Computed values

[r²SCAN] Zn2Rh5GeB2 (P4/mbm): E_form = -0.48 eV atom⁻¹
[r²SCAN] AgSiBO4 (I-4): E_form = -2.22 eV atom⁻¹
[r²SCAN] InSrBa (C2/m): E_form = -0.38 eV atom⁻¹
[r2SCAN+rVV10] Rb2CeAg2Se4 (C2/m): E_form = -1.25 eV atom⁻¹
[r²SCAN] Sn3Rh4MgY2 (P-4m2): E_form = -0.71 eV atom⁻¹
[r²SCAN] Rh3Ba4C5 (C2/m): E_form = -0.21 eV atom⁻¹
[r²SCAN] InZn2SiAs4 (I-42m): E_form = -0.24 eV atom⁻¹
[r²SCAN] Ga2Ir3Mn (Cmmm): E_form = -0.49 eV atom⁻¹